Simulation summary

formula & space group & theory & volume [Å³ per atom] \\
\hline
GeBi$_{2}$Se$_{2}$Te$_{2}$ & Imm2 & PET-OMAD-S (machine-learned potential) & 30 \\